Q: What does LAK on r2SCAN geometries give for a Ga atom (neighbours O at 1.88, 1.90 and 1.90 Å; H at 2.13 Å; nearest metal Zn at 2.72 Å; 1.7 Å from the defect) with the most spin in its sphere at an O vacancy with one H 2.3 Å away (charge 0; as H on metal; the missing O was bonded to 1 Ga and 2 Zn; the metals nearest to the vacant site are Ga at 1.7 Å, Zn at 1.8 Å, Zn at 2.2 Å, Zn at 2.6 Å and Ga at 3.2 Å) in In-Ga-Zn oxide (amorphous, 1:3:6 metal atomic ratio) (remark: a learned potential made the glass; this form is never the stable one in HSE06)?
A: The s-orbital spin population in the atom's PAW sphere is 0.122 electrons, the p component of the local spin magnetization in the PAW sphere is 0.107 electrons and the d spin density integrated over the atom's PAW sphere is 0.002 electrons.

Task: estimate the DFT-r2SCAN result for an O atom (neighbours Ga at 1.79 Å (which has 3 O), Ga at 1.82 Å (4 O), Zn at 2.08 Å (5 O); 3.11 Å from the defect) at an O vacancy with one H 2.2 Å away (charge 0; as H on metal; the missing O was bonded to 2 Ga and 1 Zn; the metals nearest to the vacant site are Ga at 1.8 Å, Ga at 2.0 Å, Zn at 2.4 Å, Ga at 3.1 Å and Ga at 3.1 Å) in amorphous gallium-zinc oxide (5:1 Ga:Zn) (remark: a learned potential made the glass; this form is never the stable one in HSE06).
Answer: s-orbital spin population in the atom's PAW sphere 0.001 electrons and p component of the local spin magnetization in the PAW sphere 0.062 electrons

Task: estimate the LAK on r2SCAN geometries result for a Ga atom (neighbours O at 1.83, 1.85 and 1.85 Å; nearest metal Ga at 2.81 Å; 3.41 Å from the defect) with the most spin in its sphere at an O vacancy holding one H (charge 0; as H on metal; the missing O was bonded to 2 Ga and 1 Zn; nearest metals Ga at 1.6 Å, Zn at 1.8 Å, Ga at 3.0 Å, Zn at 3.3 Å and Ga at 3.4 Å) in amorphous gallium-zinc oxide (2:1 Ga:Zn) (remark: a learned potential made the glass; this form is never the stable one in HSE06).
Answer: s-orbital spin population in the atom's PAW sphere 0.076 electrons, p component of the local spin magnetization in the PAW sphere 0.093 electrons and d spin density integrated over the atom's PAW sphere 0.012 electrons

Task: estimate the HSE06 on r2SCAN geometries result for a Zn atom (neighbours O at 1.97, 1.97, 1.99 and 1.99 Å; nearest metal Zn at 2.84 Å; 4.66 Å from the defect) at an O vacancy holding one H (charge 0; as H on metal; the missing O was bonded to 1 In, 1 Ga and 2 Zn; nearest metals Ga at 2.0 Å, Zn at 2.2 Å, In at 2.3 Å, Zn at 2.4 Å and In at 3.5 Å) in a-InGaZnO4 (remark: a learned potential made the glass; it may ionize in a larger cell; this form is never the stable one in HSE06).
Answer: s-orbital spin population in the atom's PAW sphere 0.006 electrons, p component of the local spin magnetization in the PAW sphere 0.004 electrons and d spin density integrated over the atom's PAW sphere 0.000 electrons